Computed values

alpha-quartz SiO2, nitrogen–hydrogen complex (N_O–H_i), charge 0, C1 symmetry, local vibrational mode: the highest of 3, mainly a stretch of N-H by r2SCAN meta-GGA -> ν_harm 3494 cm-1, harmonic frequency with the defect's H replaced by D 2551 cm-1, harmonic vibrational frequency with the defect's ¹⁴N replaced by ¹⁵N 3486 cm-1
m-HfO2, sulfur–strontium complex (SO–SrHf), charge +4, at a 3-fold site of O, C1 symmetry, local vibrational mode: the 3rd highest of 3, mainly a stretch of O-S by HSE06 at r²SCAN's lattice (remark: its lab check passed, but had no case like this; may lie within the host's longitudinal optical band) -> ν_harm 920 cm-1
hydroxylated (0001) surface of α-Al2O3 at a bridging OH coverage of 15.3 nm⁻², band of the umbrella of CH3 bonded to O (mixed with the C-C stretch of CH bonded to two C; one mode per cell) at the reacting site after the step O-H* + Hf(MeCp)2Me(OMe) → O-Hf(MeCp)2(OMe)* + CH4, 1.4 nm² cell by DFT (PBEsol) (remark: such values missed their lab check in r2SCAN+rVV10; the product may have lower forms) -> ν̃_harm 1393 cm-1
hydrogen-covered (100) face of Si0.5Ge0.5 (2×1 phase, one H bound to each dimer atom), loss peak (mostly the Si-H stretch of SiH bonded to three Ge) in the infrared difference spectrum (after less before, reacting groups only, field normal to the surface, 20 cm-1 line width) of the step Si-H* + HfCl4 → Si-HfCl3* + HCl, 1.2 nm² cell by r²SCAN+rVV10 (remark: one random arrangement of the alloy; the product may have lower forms) -> ν̃_harm 2160 cm-1
otherwise H-covered Si(110), band of the antisymmetric Si-Cl stretch of Cl bonded to Si (2 modes per cell) at the reacting site after the step SiHCl3(g) → SiCl3* + H* (at two bonded surface atoms (bare Si and bare Si)), 1.3 nm² cell by r²SCAN+rVV10 (remark: the product may have lower forms) -> intensity-weighted mean harmonic frequency 559 cm-1, harmonic wavenumber after deuteration (H → D) 559 cm-1
β-Si3N4(0001) functionalized with NH2 at 6.0/nm² and NH at 6.0/nm², band of the wag of NH2 bonded to two Si (one mode per cell) at the reacting site after the step N-MoF5* + NH3 → N-MoF4(NH2)* + HF (earlier: MoF6 binds at N-H and loses F as HF; one surface proton had also moved), 1.5 nm² cell by r²SCAN+rVV10 (remark: such values missed their lab check in r2SCAN+rVV10; the product may have lower forms) -> ν̃_harm 1218 cm-1, harmonic wavenumber after deuteration (H → D) 950 cm-1
ordered Hf0.5Zr0.5O2 [Pc], hydrogen–oxygen complex (H_i–O_i), polar orthorhombic phase, Hf and Zr in alternate (001) planes, charge +1, at a 3-fold site of O, C1 symmetry, local vibrational mode: the 2nd highest of 4, mainly a stretch of O-O by PBEsol at r²SCAN's lattice (remark: its lab check passed, but had no case like this) -> ν_harm 957 cm-1
gaseous PtS2⁺, quartet, rearranged, cation of: platinum disulfide by ωB97X-D3(BJ) (remark: a ground state's spin is unsure) -> harmonic normal-mode frequency no. 1 of 3 counted from the lowest 212 cm-1, harmonic normal-mode frequency no. 2 of 3 counted from the lowest 253 cm-1, harmonic normal-mode frequency no. 3 of 3 counted from the lowest 596 cm-1
molybdenite (MoS2) [P63/mmc], hydrogen at an interstitial site (H_i), 2H polytype, at the measured lattice, charge -1, Cs symmetry, local vibrational mode: the 2nd highest of 3, a bend or wag of H across its bond to S by DFT (PBEsol) -> ν_harm 698 cm-1
H-covered Ge(001)-2×1, with its top layer of Si, band of the bend of H bonded to two Si (the lower in wavenumber of 2 such; one mode per cell) at the reacting site after the step H* + H* → H2(g) (with both atoms from the first of two neighbouring top atoms that aren't dimerised (SiH-H and SiH-H); each site atom also has an outer H), 2.6 nm² cell by r²SCAN+rVV10 (remark: the product may have lower forms) -> ν̃_harm 565 cm-1, harmonic wavenumber after deuteration (H → D) 400 cm-1
MgO, nitrogen–hydrogen complex (N_O–H_i), charge 0, C3v symmetry, local vibrational mode: the 2nd highest of 2, a bend or wag of H across its bond to N, 2-fold degenerate by r2SCAN meta-GGA -> ν_harm 1201 cm-1, harmonic frequency with the defect's H replaced by D 875 cm-1
OH-covered wurtzite ZnO(10-10) with 3.0 terminal OH nm⁻², 3.0 bridging OH nm⁻² and 3.0 H2O nm⁻², band of the wag of OH2 bonded to Zn (mixed with the rock of OH2 bonded to Zn; 4 modes per cell), 1.3 nm² cell by r²SCAN+rVV10 (remark: such values missed their lab check in r2SCAN+rVV10) -> intensity-weighted mean harmonic frequency 1063 cm-1, harmonic wavenumber after deuteration (H → D) 778 cm-1
gaseous Zn(NCO)⁺, singlet, cation of: (isocyanato)zinc by ωB97X-D3(BJ) -> harmonic normal-mode frequency no. 1 of 6 counted from the lowest 128 cm-1, harmonic normal-mode frequency no. 2 of 6 counted from the lowest 546 cm-1, harmonic normal-mode frequency no. 3 of 6 counted from the lowest 622 cm-1, harmonic normal-mode frequency no. 4 of 6 counted from the lowest 682 cm-1, harmonic normal-mode frequency no. 5 of 6 counted from the lowest 1403 cm-1, harmonic normal-mode frequency no. 6 of 6 counted from the lowest 2319 cm-1
clean Si0.75Ge0.25(001)-2×1, band of the bend of SiH bonded to two Cl and Si (the higher in wavenumber of 2 such; one mode per cell) at the reacting site after the step SiH2Cl2(g) → SiHCl2* + H* (at the two atoms of one dimer (bare Si and bare Si)), 2.4 nm² cell by rev-vdW-DF2 (remark: the product may have lower forms) -> ν̃_harm 744 cm-1
gaseous V(SH), name: (sulfanyl)vanadium by ωB97X-D3(BJ) -> harmonic normal-mode frequency no. 1 of 3 counted from the lowest 384 cm-1, harmonic normal-mode frequency no. 2 of 3 counted from the lowest 512 cm-1, harmonic normal-mode frequency no. 3 of 3 counted from the lowest 2718 cm-1
GaN, native nitrogen interstitial (N_i), charge 0, Cs symmetry, local vibrational mode: the highest of 4, mainly a stretch of N-N by HSE06 at r²SCAN's lattice -> ν_harm 1323 cm-1
gaseous RuOF⁻, quintet, anion of: fluorooxoruthenium by ωB97X-D3(BJ) (remark: a ground state's spin is unsure) -> harmonic normal-mode frequency no. 1 of 4 counted from the lowest 126 cm-1, harmonic normal-mode frequency no. 2 of 4 counted from the lowest 127 cm-1, harmonic normal-mode frequency no. 3 of 4 counted from the lowest 456 cm-1, harmonic normal-mode frequency no. 4 of 4 counted from the lowest 848 cm-1
clean Si0.25Ge0.75(001)-2×1, band of the Si-Si stretch of SiH3 bonded to Si (mixed with the motion of the slab's own bonds; one mode per cell) at the reacting site after the step SiH4(g) → SiH3* + H* (at the two atoms of one dimer (bare Si and bare Si)), 2.5 nm² cell by rev-vdW-DF2 (remark: the product may have lower forms) -> ν̃_harm 450 cm-1
C [Fd-3m], interstitial C next to interstitial H, charge -1, Cs symmetry, local vibrational mode: the 3rd highest of 7 found about its light atoms, a bend or wag of H across its bond to C by RPBE at r²SCAN's lattice -> ν_harm 1760 cm-1
gaseous WO(OH)⁺, triplet, cation of: hydroxooxotungsten by ωB97X-D3(BJ) -> harmonic normal-mode frequency no. 1 of 6 counted from the lowest 237 cm-1, harmonic normal-mode frequency no. 2 of 6 counted from the lowest 361 cm-1, harmonic normal-mode frequency no. 3 of 6 counted from the lowest 583 cm-1, harmonic normal-mode frequency no. 4 of 6 counted from the lowest 830 cm-1, harmonic normal-mode frequency no. 5 of 6 counted from the lowest 1136 cm-1, harmonic normal-mode frequency no. 6 of 6 counted from the lowest 3828 cm-1
zinc-blende GaAs [F-43m], As on Ga's site next to C on As's site, charge -1, C3v symmetry, local vibrational mode: the highest of 2, 2-fold degenerate by r2SCAN meta-GGA (remark: the cell may be too small) -> ν_harm 543 cm-1, harmonic vibrational frequency (64-site supercell, single k-point) 530 cm-1, ω_harm (¹²C → ¹³C at the defect's C) 523 cm-1
4H-SiC [P63mc], Mg on Si's site, 4H polytype, charge -2, C3v symmetry, local vibrational mode: the highest of 4, mostly of atoms other than the defect's Mg, 2-fold degenerate by RPBE at r²SCAN's lattice (remark: may lie within the host's longitudinal optical band) -> ν_harm 957 cm-1
InP, carbon–hydrogen complex (C_P–H_i), charge 0, C3v symmetry, local vibrational mode: the 3rd highest of 4, 2-fold degenerate by r2SCAN meta-GGA -> ν_harm 518 cm-1, harmonic vibrational frequency (64-site supercell, single k-point) 516 cm-1, harmonic frequency with the defect's H replaced by D 432 cm-1, ω_harm (¹²C → ¹³C at the defect's C) 503 cm-1
AlN(0001) covered by 3/4 ML OH + 1/4 ML H2O at Al atop sites, band of the Al-O stretch of OH bonded to Al (mixed with the motion of the slab's own bonds; 8 modes per cell), 1.0 nm² cell by r²SCAN+rVV10 (remark: the slab has an unscreened polarization field; noisy force constants) -> intensity-weighted mean harmonic frequency 706 cm-1, harmonic wavenumber after deuteration (H → D) 714 cm-1